Computed values

CsRbSnI6 (space group F-43m)
functional: PBEsol
cell volume per atom: 42 Å3/atom

TiN2S6 (space group Fdd2)
functional: PBE
cell volume per atom: 32 Å3/atom